formula  space group  system  theory  remark  aluminum-27 A-tensor principal value closest to zero [MHz]  intermediate-magnitude principal value of the ²⁷Al hyperfine tensor [MHz]  aluminum-27 A-tensor principal value with the largest magnitude [MHz]
wurtzite AlN  P63mc  Li on Al's site next to Mg on Al's site, charge 0, spin 3/2, about Cs symmetry, nucleus: Al with 4 N at 1.87 to 1.89 Å, 5.0 Å from the atom with the most spin, mean of 2 alike  HSE06  the isotropic part lacks core polarization  -8.48  -9.56  -9.72
α-Al2O3  No. 167  C-Ca pair (C_O–Ca_Al), charge 0, spin 1/2, about C1 symmetry, nucleus: Al with 5 O at 1.85 to 1.99 Å and 1 C at 2.14 Å, 2.14 Å from the atom with the most spin  HSE06  this charge is never the stable one; the isotropic part lacks core polarization  56.5  57.2  80.6